When the reaction cyclo[C(CH2CH3)CH(O)CHCHCHCH]* → PhEt* + O* on Ru(10-15) (PhEt: ethylbenzene) is calculated with rev-vdW-DF2 (remark: this method missed its lab check), the activation barrier from the adsorbed reactant is 0.18 eV.